amorphous Ga-Zn oxide (Ga:Zn = 1:1), Ga atom (bonded to 4 O at 1.80 to 1.90 Å), defect-free, quenched sample 8
functional: HSE06 on r2SCAN geometries
remark: such values missed their lab check; a learned potential made the glass
quadrupole coupling C_Q of ⁷¹Ga: 21.9 MHz

amorphous Ga-Zn oxide (Ga:Zn = 5:1), Ga atom (bonded to 4 O; 3.77 Å from the defect) at interstitial H (charge -1; as a hydroxyl; nearest metals Ga at 2.4 Å, Ga at 2.6 Å, Zn at 2.7 Å, Ga at 3.0 Å and Ga at 3.2 Å)
functional: r2SCAN
remark: such values missed their lab check; a learned potential made the glass; metals trap two of the electrons; includes a lasting rearrangement of the glass
quadrupole coupling C_Q of ⁷¹Ga: 24.8 MHz
field-gradient asymmetry η: 0.37

amorphous gallium zinc oxide with an atomic Ga:Zn ratio of 2:1, Ga atom (bonded to 4 O; 2.92 Å from the defect) at interstitial H (charge -1; as a hydroxyl; nearest metals Ga at 2.4 Å, Ga at 2.6 Å, Ga at 2.8 Å, Ga at 2.9 Å and Ga at 3.1 Å)
functional: r2SCAN
remark: such values missed their lab check; a learned potential made the glass; metals trap two of the electrons; the sign means little, as η is near 1
quadrupole coupling C_Q of ⁷¹Ga: 14.3 MHz
field-gradient asymmetry η: 1

amorphous indium gallium oxide with an atomic In:Ga ratio of 2:1, Ga atom (bonded to 4 O; 2.96 Å from the defect) at an O vacancy holding two H (charge 0; as two H on metals; the missing O was bonded to 2 In and 2 Ga; nearest metals Ga at 2.0 Å, Ga at 2.0 Å, In at 2.6 Å, In at 2.6 Å and Ga at 3.5 Å)
functional: HSE06 on r2SCAN geometries
remark: such values missed their lab check; a learned potential made the glass
quadrupole coupling C_Q of ⁷¹Ga: 24.0 MHz

InGaZnO$_4$ quenched into the amorphous state at 270 K ps⁻¹, Ga atom (bonded to 4 O; 2.88 Å from the defect) at interstitial H (charge -1; as a hydroxyl; nearest metals In at 2.4 Å, In at 2.6 Å, Zn at 2.6 Å, Zn at 2.8 Å and Ga at 2.9 Å)
functional: HSE06 on r2SCAN geometries
remark: such values missed their lab check; a learned potential made the glass; it may ionize in a larger cell; metals trap two of the electrons, and in HSE06 such forms are almost never as stable as charge +1; includes a lasting rearrangement of the glass
quadrupole coupling C_Q of ⁷¹Ga: 17.1 MHz

amorphous 1:4:1 indium-gallium-zinc oxide, Ga atom (bonded to 5 O; 3.66 Å from the defect) at interstitial H (charge +1; as a hydroxyl; nearest metals Ga at 2.4 Å, Ga at 2.4 Å, Ga at 2.7 Å, In at 3.1 Å and Ga at 3.1 Å)
functional: LAK on r2SCAN geometries
remark: such values missed their lab check; a learned potential made the glass
quadrupole coupling C_Q of ⁷¹Ga: 19.5 MHz

amorphous indium gallium oxide with an atomic In:Ga ratio of 1:2, Ga atom (with a share of the trapped electrons; neighbours O at 1.82, 1.98 and 1.99 Å; nearest metal Ga at 2.42 Å; 1.44 Å from the defect) at an O vacancy (charge 0; the missing O was bonded to 3 Ga; nearest metals Ga at 1.4 Å, Ga at 1.6 Å, Ga at 2.3 Å, In at 3.2 Å and In at 3.7 Å)
functional: LAK on r2SCAN geometries
remark: such values missed their lab check; a learned potential made the glass; includes a lasting rearrangement of the glass
quadrupole coupling C_Q of ⁷¹Ga: -31.0 MHz
field-gradient asymmetry η: 0.29

amorphous 2:3:1 indium-gallium-zinc oxide, Ga atom (neighbours O at 1.84, 1.85 and 1.89 Å; H at 1.55 Å; nearest metal Ga at 3.00 Å; 1.55 Å from the defect) at an O vacancy holding two H (charge 0; as two H on metals; the missing O was bonded to 1 In and 2 Ga; nearest metals In at 1.9 Å, Ga at 2.0 Å, Ga at 2.5 Å, Ga at 3.2 Å and Ga at 3.6 Å)
functional: LAK on r2SCAN geometries
remark: such values missed their lab check; a learned potential made the glass; includes a lasting rearrangement of the glass
quadrupole coupling C_Q of ⁷¹Ga: -19.0 MHz
field-gradient asymmetry η: 0.27